{"formula": "Al4 Cu5 Ta1", "sg": "#123", "case": "at the lattice parameters of TaRu5Al4", "xc": "HSE06 hybrid DFT", "density of states within about 0.2 eV of the Fermi energy [states/eV per atom]": 0.212}
{"formula": "As1 Au1 K1 Rb1", "sg": "#40", "xc": "HSE06 hybrid DFT", "calculated electronic band gap [eV]": 1.61}
{"formula": "Al1 La1 Sn1", "sg": "#187", "xc": "DFT-LDA", "remark": "doubtful", "Fermi-surface average of v_F [10⁵ m/s]": 3.555}
{"formula": "LaAuGa2", "sg": "R-3m", "case": "+3% biaxial strain in the (0001) plane", "xc": "DFT (PBEsol)", "V/N [Å^3/atom]": 21.9}